Computed values

## Si3GeO8 (space group P-4m2)
MACE-MPA-0 (machine-learned potential) results
remark: doubtful: the cell and its end members may not have kept one structure
enthalpy of mixing ΔH_mix from the Fd-3m end members SiO2 and GeO2: 5.189 meV/atom

## SiGe3O8 (space group P-4m2, #115)
revPBE+D3(BJ) results
remark: doubtful: it includes the strain energy of another functional's geometry
enthalpy of mixing ΔH_mix from the Fd-3m end members SiO2 and GeO2: 7.013 meV/atom

## SiGeO4 (space group F-43m, #216)
MACE-MPA-0 (machine-learned potential) results
enthalpy of mixing ΔH_mix from the Fd-3m end members SiO2 and GeO2: 2.545 meV/atom